Computed values

We ran band alignment in G0W0 (on r2SCAN's bands) on a (0001) slab of TlIn₂Ga₂O₆(AsO₄) (R3̄) and found that its ionisation energy by G0W0 is 11.40 eV and its electron affinity by G0W0 at the most stable face is 8.49 eV.
We ran r²SCAN on Li₂Sr₂GaAlN₄ (P1̄) and found that its volume is 13 Å³/atom.
We ran r²SCAN on a Be₆SiCl₄F₁₂(100) slab (I4̄3m) and found that its surface energy is 0.5 J/m2.
We ran r²SCAN on a Ti₂InN MAX phase(101̄2) slab and found that its surface energy is 1.8 J/m2.